Calculated properties

formula, symmetry, case, theory, remark, result
Pt4Sr3Ge2, #12, -, hybrid DFT (HSE06), -, density of states within about 0.4 eV of the Fermi level 0.340 states/eV per atom
LaZnSi, I41md, "(110) surface, 7.5 Å film", DFT-PBEsol, -, work function 3.4 eV
Fe5B2, #65, -, SevenNet-0 (machine-learned potential), -, shear modulus (Hill average) 83.94 GPa; Young's modulus (Hill average) 225.5 GPa; Poisson's ratio (Hill average) 0.343; longitudinal speed of sound in a polycrystal 6.946 km/s; transverse speed of sound in a polycrystal 3.393 km/s; elastic Debye temperature 530.5 K
Al3In2PAs4, #8, -, TM, -, hole mass (harmonic mean over directions) 0.378 m_e
L12 Ru3Nb, -, "cobalt-on-niobium substitution, site fraction 1/8", hybrid DFT (HSE06), doubtful, net spin moment of the cell 2.992 μB
Cu3Ni2Pt, #6, -, DFT-PBEsol, -, density of states within about 0.4 eV of the Fermi level 1.024 states/eV per atom
Bi2Sn3PdSr3, -, "(10-10) slab, ~14 Å thick, indexed on the ordered crystal's axes", DFT (r2SCAN), -, density of states within about 0.2 eV of the Fermi level 0.300 states/eV per atom
Zn5STe4, Imm2, -, DFT (LDA), doubtful: it includes the strain energy of another functional's geometry, formation energy -0.5 eV/atom